Compound  Space group  Method  Result
As$_2$Ca$_8$S$_5$  Cmc2$_1$  r2SCANh  theoretical direct gap E$_g$^dir 1.59 eV; theoretical band gap including spin-orbit coupling 1.57 eV; theoretical density 2.79 g cm⁻³; formation energy with respect to competing phases 37 meV atom⁻¹
calcium hafnium oxide Ca$_2$Hf$_3$O$_8$  C2/m  DFT-HSE06  theoretical direct gap E$_g$^dir 5.96 eV; theoretical band gap including spin-orbit coupling 5.82 eV
calcium lead oxide Ca$_4$PbO$_5$  I4  DFT-HSE06  theoretical direct gap E$_g$^dir 3.69 eV; theoretical density 5.07 g cm⁻³
As$_6$K$_2$Si$_7$  C2/m  DFT-HSE06  theoretical direct gap E$_g$^dir 1.52 eV
In$_2$MgS$_3$Se  P4$_1$  DFT-HSE06  theoretical direct gap E$_g$^dir 1.76 eV
As$_2$Ga$_4$O$_9$  Pmc2$_1$  DFT-HSE06  theoretical direct gap E$_g$^dir 4.46 eV; theoretical band gap including spin-orbit coupling 4.45 eV
iridium vanadium oxide IrVO$_4$  P2$_1$/c  DFT-HSE06  theoretical direct gap E$_g$^dir 1.30 eV; theoretical density 8.38 g cm⁻³; formation energy with respect to competing phases 21 meV atom⁻¹
Mg2ZrTe4  Cmmm  r2SCAN+rVV10  theoretical direct gap E$_g$^dir 0.34 eV